DFT results

| crystal | space group | functional | result |
|---|---|---|---|
| Mo₁₅In₂Se₁₉ | R3̄c | r2SCAN | interband ε_2 averaged over 800–2500 nm 8.5 |
| AuV₂TaN | P4/mmm | r2SCAN | mean atoms-in-molecules (AIM) basin volume for Ta 13.5 Å^3; mean atoms-in-molecules (AIM) basin volume for V 10.4 Å^3; mean atoms-in-molecules (AIM) basin volume for Au 24.1 Å^3; mean atoms-in-molecules (AIM) basin volume for N 9.9 Å^3 |
| RbNa2MoF6 | Pnnm | r²SCAN+U | hole effective mass along [100] 8.4 m0; effective mass of holes in the b direction 43 m0 |
| MnTlKCl₄ | P2₁/m | r²SCAN+U+rVV10 | occupation n_3p per K atom 6.0; occupied K 3p band centre relative to the VBM -11.90 eV; occupation n_6s per Tl atom 2.0; occupied Tl 6s band centre relative to the VBM -3.02 eV; occupation n_6p per Tl atom 0.7; occupation n_3d per Mn atom 5.2 |
| PdK₂Cl₄ | P4/mmm | r²SCAN+rVV10 | mean atoms-in-molecules (AIM) basin volume for K 20.2 Å^3; mean atoms-in-molecules (AIM) basin volume for Pd 21.0 Å^3; mean atoms-in-molecules (AIM) basin volume for Cl 30.6 Å^3 |
| Au₂AgTa | P4/mmm | r2SCAN | closest Ta–Au contact distance 2.86 Å; smallest silver–silver separation d_min 2.93 Å |
| Cu₃GeO₄ | Pmn2₁ | r²SCAN+U | Drude plasma frequency 0.37 eV; Fermi-surface rms average of v_F 1.01 ×10⁵ m/s; interconnect figure of merit ρλ 401 ×10⁻¹⁶ Ω m²; ħω_p,min 0.23 eV; largest principal plasma frequency 0.51 eV; resistivity scaling figure of merit ρλ for the best axis 230 ×10⁻¹⁶ Ω m² |
| SrNi2Ge2 | I4/mmm | r2SCAN | magnitude of the Ni quadrupole coupling constant 1.62 MHz; highest nuclear quadrupole resonance frequency of nickel 0.811 MHz; electric field gradient (EFG) V_zz at germanium nuclei 9.97 ×10²¹ V/m²; (V_xx − V_yy)/V_zz at the Ge site 0.00; magnitude of the Ge quadrupole coupling constant 47.2 MHz; highest nuclear quadrupole resonance frequency of germanium 7.87 MHz |